DFT results

* HfSn₂S₅Se (space group P3m1): r2SCAN+D3(BJ) lowest ω_opt(Γ) (< 0 if imaginary) 19.78 cm⁻¹
* ScIn2AuO6 (space group P-1): r2SCAN+D3(BJ) average high-frequency dielectric constant 5.363, static refractive index n(0) averaged over directions 2.316
* MnNiO₂ (space group Cmmm): HSE06 (remark: doubtful) maximum spin magnetic moment on a single atom 4.419 μ_B
* GdVO4 (space group P4/nbm), -2% uniaxial strain along [110]: PBEsol unit-cell parameter a 5.443 Å, lattice parameter c 4.765 Å, calculated density 6.407 g/cm³, ⟨dNN⟩ 1.835 Å, shortest Gd–neighbor distance in the first coordination shell 2.363 Å, longest Gd–neighbour distance in the first coordination sphere 2.393 Å [observed: unstrained GdVO4 (I41/amd): density = 5.47 g/cm³ (single crystal)]
* LuCoPO (space group P4/nmm), +0.75% isotropic strain within the (001) plane: r2SCAN+rVV10 V/N 13.7 A^3/atom
* SrCa₂SiCl₂ (space group Immm): r2SCAN+rVV10 (remark: without LO-TO splitting) ω_max(Γ) 290 cm⁻¹
* MgPd₂Au (space group C2/m): PBEsol N(E) within ~0.4 eV of EF 0.596 states/eV per atom, maximum phonon frequency at Γ (simulation cell) 255.3 cm⁻¹
* AlNbO4 (space group Pnc2): GW (G0W0@HSE06) theoretical band-gap energy 5.44 eV
* TlSbF6 (space group R-3m), +1.5% shear strain between [1-100] and [11-20]: HSE06 theoretical minimum direct band gap 5.939 eV
* Cu₂InBTe₂Se₂ (space group P1): r2SCAN+D4 theoretical band-gap energy 0.94 eV
* HgPbZn3S3Te2 (space group Cm), on the lattice of CdHgZn3S3Te2: HSE06 theoretical band-gap energy 1.79 eV
* CdRh₂Al (space group Fm3̄m), lattice fixed to that of CdRh₂In: PBEsol lowest ω_opt(Γ) (< 0 if imaginary) 137.9 cm⁻¹
* ordered Hg₀.₅Zn₀.₅S (space group P3m1): LC-ωPBE theoretical minimum direct band gap 6.144 eV
* Sb₄SSe₃Te₂ (space group R3m): r2SCAN+D3(BJ) V/N 28.3 A^3/atom
* Ga₅Al₃Sb₂As₆ (space group Amm2): HSE06 V/N 24.4 A^3/atom
* BeCdSSe (space group Pmc2₁): LDA harmonic mean of the directional hole effective masses 0.407 m_e